Computed values

| crystal | system | theory | remark | result |
|---|---|---|---|---|
| amorphous Si3N4 with 4.3 NH2 and 4.3 NH per nm² | reaction C2H7ClNSi* + H* → C2H8ClNSi at a full inhibitor layer of dichlorodimethylsilane (bound by SiMe2Cl2 + H* → SiC2H6Cl* + HCl; 2.6 per nm²), 1.16 nm² cell | ωB97M-V//r2SCAN+rVV10 | r2SCAN+rVV10 missed its lab check on layers' densities and losses; its edge-sharing tetrahedra may be unusually reactive; one patch of a glass that a learned potential made; the products lie above the transition state; the slab has a lower form | activation barrier 2.58 eV |
| a stack of SiO2 on relaxed Si0.25Ge0.75(001) | interface 1 | TASK | one small model of the interface; the alloy is an ordered stand-in; the same calculation in HSE06 missed its lab check | valence band offset (VBM of Si0.25Ge0.75 less that of amorphous SiO2) 4.10 eV; conduction band offset (CBM of amorphous SiO2 less that of Si0.25Ge0.75) 3.57 eV |
| polar orthorhombic ZrO₂ (space group 29) with cation-site Sr at 3.12% and compensating O vacancies on 1.56% of the O sublattice | (111) film at 0% biaxial strain, one quasi-random Zr31SrO63 cell, uniform polarization reversal with the polar and spacer layers swapping roles | r2SCAN+rVV10 | - | mean travel of the anions relative to the cations 0.538 Å; effective charge of an anion over its travel -1.97 e |
| dissociation of adsorbed CH₂NH into adsorbed CH₂N and H on Ir(111) | - | harmonic transition-state theory on RPBE//rev-vdW-DF2 | - | log10 of the forward rate constant in s⁻¹ (200 °C) 1.1; log10 of the forward rate constant in s⁻¹ (300 °C) 3.3; log10 of the forward rate constant in s⁻¹ (400 °C) 4.9; log10 of the backward rate constant in s⁻¹ (300 °C, per site at unit coverages) 2.2; log10 of the reaction probability per collision from the gas (300 °C) -6.8 |